DFT results

At the HSE06 level, tetragonal MgSc₂Pd₃ (No. 123) (at 2.5 GPa) shows a calculated VBM–CBM gap of 0.0 eV.
According to HSE06, orthorhombic ZnSi (No. 62) (lattice parameters set to MgSi values) has a calculated VBM–CBM gap of 0.0 eV.